BEEF-vdW gives cubic Zr3SiC (space group Pm-3m, cubic) (remark: without LO-TO splitting) a highest phonon wavenumber at q = 0 (without LO–TO splitting) of 576 cm-1. rigid-ion Morse (force field) gives Sr2SiO4 (space group Fddd) (remark: without LO-TO splitting) a highest phonon wavenumber at q = 0 (without LO–TO splitting) of 885 cm-1.